Computed values

[GGA-PBE] tungsten mononitride (space group P63/mmc, No. 194): density of states N(E) averaged over approximately EF ± 0.2 eV = 0.391 states/eV per atom, ⟨vF⟩ = 8.124 10⁵ m/s